CaCoPdGe2 in I-4m2; hybrid DFT (HSE06); lowest optical-branch frequency at the BZ center (negative for an imaginary mode): 97.09 cm^-1
barium titanium selenide in P3m1, sheared by +4.5% between the [0001] and [11-20] axes; DFT-PBEsol; lowest optical-branch frequency at the BZ center (negative for an imaginary mode): 76.59 cm^-1
Mn2Co3Al in Cmmm; PET-OMat-S (machine-learned potential); lowest optical-branch frequency at the BZ center (negative for an imaginary mode): 131.5 cm^-1
Lu3Si5N9O in Pbcm; DFT-PBEsol; lowest optical-branch frequency at the BZ center (negative for an imaginary mode): 27.68 cm^-1; average high-frequency dielectric constant: 5.122; n_∞ (orientational average): 2.263
CoAgAl6 in P-6m2; EAM (force field); lowest optical-branch frequency at the BZ center (negative for an imaginary mode): -32.71 cm^-1
RbHgTlCl6 in P312; DFT-PBEsol; lowest optical-branch frequency at the BZ center (negative for an imaginary mode): 30.52 cm^-1; average high-frequency dielectric constant: 3.204; n_∞ (orientational average): 1.790
CrPt4CoP in P4/mmm; PET-OMat-S (machine-learned potential); lowest optical-branch frequency at the BZ center (negative for an imaginary mode): 67.57 cm^-1
TiZr3Pt4 in Pmmm; PET-OMat-S (machine-learned potential); lowest optical-branch frequency at the BZ center (negative for an imaginary mode): -41.12 cm^-1